Computed values

crystal	case	method	remark	segregation energy from an interstitial site in bulk Al3Sc (negative if bound) [eV]
interstitial C at the Σ5 (210)[001] STGB in L1_2-ordered Al₃Sc	lowest-energy interstitial site, one solute atom per 1.12 nm²	r²SCAN	not checked against measurements	-0.41